With LAK on r²SCAN geometries, we obtain for an O atom (bonded to 1 In and 2 Ga; 2.47 Å from the defect) at an O vacancy (charge +2; the missing O was bonded to 1 In and 3 Ga; nearest metals Ga at 2.2 Å, Ga at 2.3 Å, Ga at 2.3 Å, In at 2.7 Å and Ga at 3.0 Å) in amorphous oxide of In and Ga in the atomic ratio 1:1 (remark: such values missed their lab check; a learned potential made the glass) a ¹⁷O quadrupolar coupling constant C_Q of 4.13 MHz. Calculations on a single Mo adatom on Al(111) with Pd in a quarter of its top layer with transition-state theory on PBEsol with r²SCAN+rVV10's prefactor (remark: not checked against measurements; the adatom is partly embedded, or the surface buckles under it; functionals disagree on its spin; the added element's arrangement is assumed) yield a Γ_hop per path in the easiest direction at 25 °C of 8.8e-12 s⁻¹, a Γ_hop per path in the easiest direction at 100 °C of 5.3e-07 s⁻¹, a Γ_hop per path in the easiest direction at 250 °C of 0.15 s⁻¹ and a Γ_hop per path in the easiest direction at 400 °C of 160 s⁻¹. With PBEsol at r²SCAN's lattice, we obtain for the (N_As + Si_As) complex in zinc-blende GaAs [#216] (charge -1, Cs symmetry, local vibrational mode: the 3rd highest of 6) a harmonic wavenumber for a supercell of 64 lattice sites with single-k-point sampling of 421 1/cm. Calculations on a Cl atom (bonded to Ta of the surface) of reacted SiH3Cl (split into SiH2 (on N and Ta), H (on Ta) and Cl (on Ta)) on clean cubic TaN(100) in a distorted geometry (surface coverage 0.65 nm⁻²) with RPBE ΔSCF on r²SCAN+rVV10 geometries (remark: its lab check passed, but had no case like this; the thin slab distorts; the surface is metastable, as it has a lower form; the slab is probably too thin, so it may be 0.4 eV off; other products may be lower) yield an EB(Cl 2p3/2) (EF = 0, calibrated to one experimental line) of 198.43 eV. Calculations on Cu_3 cluster on the bare buckled-dimer Ge(100) surface in its p(2×2) cell (most stable structure located, not reacted with the substrate) with r²SCAN+rVV10 (remark: this method missed its lab check; an atom lies within the surface; may include a change of the surface itself; includes the cost of raising sunken adatoms to the surface) yield an energy released per atom when isolated adatoms aggregate into the cluster (positive if exothermic) of -0.11 eV and an E_(N−1) + E1 − EN (adsorbed clusters and isolated adatom) of -0.32 eV. Calculations on the step running along the [-111] direction on the (211) facet of Mo [#229] (no reconstruction, monolayer-high) with RPBE on rescaled PBEsol geometries (remark: not checked against measurements; not resolved from the numerical error) yield a step-step interaction coefficient A (energy per unit length A/w², terrace width w) of -259 meV Å. Calculations on the (S_P + Vac_Ga) complex in zinc-blende GaP [#216] (charge -1, spin 1/2, about Cs symmetry, nucleus: P with 3 Ga at 2.33 to 2.37 Å, with the most spin, mean of 2 alike) with DD-PBE0 on HSE06 geometries (remark: the isotropic part lacks core polarization) yield an isotropic component of the phosphorus-31 hyperfine tensor of 421 MHz and an axial hyperfine parameter b of phosphorus-31 (with A∥ = a + 2b) of 104 MHz. With DFT (r2SCAN), we obtain for the Ti_Al-N_i pair in Ru-Al compound RuAl [#221] (CsCl structure type, 108-site supercell model, r = 1.88 Å, 4 common host neighbors, N next to 1 Al and 4 Ru) a change in total relaxation volume on association of the two defects of 0.5 Å³, a largest displacement among the host lattice atoms of 0.40 Å, a partial charge on titanium from Bader analysis of 1.49 e, a closest Ti-Ru contact of 2.49 Å, a displacement of Ti from the ideal lattice site of 0.32 Å and a partial charge on nitrogen from Bader analysis of -1.49 e. Calculations on an O vacancy near the interface of HfO2/SiO2 on Si(110) (0.1 Å into the amorphous HfO2 from interface 2, the first interface of SiO2 with HfO2, total charge +1, reaction: H in the O vacancy → the vacancy + H on a nearby anion) with DFT (r2SCAN) (remark: one path at one site in one model; an end point may not be fully relaxed; the path dips below its end; only H's modes are counted; not checked against measurements) yield a ZPE correction to Ea,fwd with ordinary hydrogen (protium) of -0.084 eV, a ZPE(TS) − ZPE(initial state), D isotope of -0.060 eV, a ΔE_ZPE,rev (H) of -0.155 eV, a change in reverse barrier height due to zero-point energy, D case of -0.109 eV, a zero-point energy correction to the reaction energy, with hydrogen of 0.070 eV and a ΔE_ZPE (reaction, D) of 0.050 eV. With r²SCAN+rVV10, we obtain for CoCp2 adsorbed on fluorinated rutile SnO2(110), with 4.7 terminal F and 4.7 bridging F per nm² (associative (non-dissociative) adsorption at 0.78 nm⁻²) (remark: a self-trapped state could be lower; the gap nearly closes, so it's sensitive to the cell and method) a non-local dispersion part of the adsorption energy of -0.49 eV. Calculations on the reaction NiCl2* → NiCl* + Cl* on Ni-terminated δ-Ni2Si(100) (axes b < a < c) precovered with 5.7 Cl per nm² (1.05 nm² surface supercell) with harmonic transition-state theory on r²SCAN+rVV10//rev-vdW-DF2 (remark: the same calculation in rev-vdW-DF2 missed its lab check on clean surfaces' barriers; the saddle has no imaginary mode on a rigid slab) yield a log₁₀ of the reaction probability per gas-surface collision at 300 °C, without blocking by the layer of 0.0. Calculations on an O atom (neighbours Ga at 1.93 Å (which has 4 O), Ga at 2.01 Å (4 O), Zn at 2.10 Å (4 O), Zn at 2.12 Å (4 O); 2.54 Å from the defect) at an O vacancy (charge +2; the missing O was bonded to 2 Ga and 1 Zn; nearest metals Ga at 2.0 Å, Ga at 2.4 Å, Zn at 2.9 Å, Ga at 3.0 Å and Zn at 3.7 Å) in amorphous oxide of Ga and Zn in the atomic ratio 2:1 (broadening width 1 eV, energies corrected to reproduce the experimental peak in ZnO) with r²SCAN with a full core hole (remark: such values missed their lab check; a learned potential made the glass; includes a lasting rearrangement of the glass) yield an O K-edge absorption onset at a cross section of 0.25 Mb of 532.76 eV, a center of mass of the O K-edge XAS spectrum between 528 and 548 eV of 538.36 eV, an O K-edge XAS peak position (1st of 3 peaks) of 533.9 eV, a position of the 2nd of 3 oxygen K-edge absorption peaks of 537.1 eV and an oxygen K-edge NEXAFS peak position (3rd peak out of 3) of 543.5 eV. With optB88-vdW//rev-vdW-DF2, we obtain for the reaction Co(iPr-amd)2* → Co(CH3CH(CH3)NC(CH3)NC(CH3)CH3)(iPr-amd)* + H* on Co/Si-terminated CoSi(100) precovered with 2.6 CH3 per nm² (1.56 nm² cell, iPr-amd: N,N'-diisopropylacetamidinate) (remark: the same calculation in rev-vdW-DF2 missed its lab check on clean surfaces' barriers; a bond is so stretched that an adsorbate may be little more than its pieces; the barrier may be far too high, as the path may not begin at the reactant's lowest pose) an activation energy from the adsorbed reactant of 0.97 eV. With PBE0-D3(BJ) on r²SCAN+rVV10 geometries, we obtain for the reaction In-O + HCl → In-Cl + H-O of one molecule with one In-O bond in amorphous In2O3 (lowest found in a search over such bonds) (remark: the same calculation in r2SCAN+rVV10 missed its lab check on reaction energies; a learned potential made the glass; the search is unsure in glasses with a metal; the attacked bond doesn't fully break) an E(product) − E(empty glass) − E(free molecule) of -0.81 eV. Calculations on a Ga atom (bonded to 4 O; 3.88 Å from the defect) at an O vacancy (charge 0; the missing O was bonded to 2 In, 1 Ga and 1 Zn; nearest metals In at 1.7 Å, In at 1.9 Å, Zn at 2.6 Å, Ga at 3.2 Å and Ga at 3.3 Å) in amorphous In-Ga-Zn-O (In:Ga:Zn = 5:1:3) with LAK on r²SCAN geometries (remark: such values missed their lab check; a learned potential made the glass) yield a ⁷¹Ga QCC (C_Q) of -11.1 MHz. Calculations on an O atom (neighbours Ga at 1.88 Å (which has 4 O), Ga at 1.93 Å (4 O), In at 2.31 Å (6 O); 2.22 Å from the defect) at an O vacancy (charge +2; the missing O was bonded to 1 Ga and 2 Zn; nearest metals Ga at 2.2 Å, Zn at 2.4 Å, Zn at 2.6 Å, Ga at 3.2 Å and Ga at 3.5 Å) in amorphous In-Ga-Zn-O (In:Ga:Zn = 1:4:1) (broadening width 1 eV, energies corrected to reproduce the experimental peak in ZnO) with r²SCAN with half a core hole (remark: such values missed their lab check; a learned potential made the glass; includes a lasting rearrangement of the glass) yield an O K-edge absorption onset at a cross section of 0.25 Mb of 531.64 eV, a center of mass of the O K-edge XAS spectrum between 528 and 548 eV of 539.00 eV, an O K-edge XAS peak position (1st of 3 peaks) of 533.0 eV, a position of the 2nd of 3 oxygen K-edge absorption peaks of 536.5 eV and an oxygen K-edge NEXAFS peak position (3rd peak out of 3) of 541.2 eV.